| Crystal | Method | Remark | Cross-plane DC dielectric constant of the film |
|---|---|---|---|
| R-3c Ga2O3(01-12) on Im-3m Nb(100) | r2SCAN+rVV10 | carriers leaked into the film; this method missed its lab check | 13.6 |
| orthorhombic LaScO<sub>3</sub>(001) deposited on face-centered cubic Au(110) | r2SCAN+rVV10 | this method missed its lab check | 29.8 |
| cubic LaAlO<sub>3</sub>(110) deposited on cubic NbN(100) | r2SCAN+rVV10 | this method missed its lab check | 29.6 |
| Pnma CaZrO3(100) on Im-3m W(110) | r2SCAN+rVV10 | this method missed its lab check | 27.9 |
| hexagonal BeO(11-20) deposited on hexagonal Ti(10-10) | r2SCAN+rVV10 | this method missed its lab check | 6.70 |
| zircon-type HfSiO<sub>4</sub>(101) deposited on hexagonal Co(0001) | r2SCAN+rVV10 | this method missed its lab check | 11.6 |
| Fm-3m BaF2(110) on monolayer MoTe2 | r2SCAN+rVV10 | this method missed its lab check | 7.39 |
| t-HfO<sub>2</sub>(001) (distorted by relaxation) deposited on cubic TaC(100) | r2SCAN+rVV10 | this method missed its lab check | 18.6 |
| rhombohedral Al<sub>2</sub>O<sub>3</sub>(01-12) deposited on tetragonal MoO<sub>2</sub>(001) | r2SCAN+rVV10 | this method missed its lab check | 9.90 |
| tetragonal LaOCl(001) deposited on fcc Ni(110) | r2SCAN+rVV10 | this method missed its lab check | 10.5 |
| Cmc21 Si2N2O(110) on Im-3m W(100) | r2SCAN+rVV10 | this method missed its lab check | 5.94 |
| t-HfO<sub>2</sub>(001) (distorted by relaxation) deposited on orthorhombic NiSi(001) | r2SCAN+rVV10 | this method missed its lab check | 18.5 |
| rhombohedral Ga<sub>2</sub>O<sub>3</sub>(0001) deposited on face-centered cubic Pt(111) | r2SCAN+rVV10 | this method missed its lab check | 17.8 |
| t-ZrO<sub>2</sub>(001) deposited on fcc Cu(100) | r2SCAN+rVV10 | this method missed its lab check | 17.4 |
| hexagonal BN(0001) deposited on cubic TaN(100), which rearranged | r2SCAN+rVV10 | this method missed its lab check | 3.26 |
| SiO<sub>2</sub>(101) (P4<sub>1</sub>2<sub>1</sub>2) (distorted by relaxation) deposited on hexagonal Ti(0001) | r2SCAN+rVV10 | this method missed its lab check | 4.08 |